ordered W₀.₅Mo₀.₅Te₂ (space group P6̄m2), +4.5% biaxial strain in the (0001) plane
functional: GLLB-SC
remark: doubtful
orientationally averaged effective hole mass (harmonic average): 1.308 m0